Calculated properties

We ran r2SCAN on Cu2ZnSiTe2Se2 (C2, no. 5) and found that its mass density is 5.54 g/cc and its cohesive energy is 3.28 eV per atom. We ran r2SCAN on SmPd5As (P4/mmm, no. 123) and found that its mass density is 10.43 g/cc, its signed distance to the hull of all other phases (positive above) is -5 meV atom⁻¹ and its total DOS at the Fermi energy is 0.36 per eV per atom. When ordered Ba0.5Sr0.5ZrO3 (Cmmm, no. 65) is calculated with r2SCAN, the mass density is 5.78 g/cc, the signed distance to the hull of all other phases (positive above) is 22 meV atom⁻¹ and the cohesive energy is 6.80 eV per atom. When HfZr3 (P-6m2) is calculated with r2SCAN, the mass density is 8.19 g/cc, the cohesive energy is 5.83 eV per atom and the total DOS at the Fermi energy is 0.868 per eV per atom.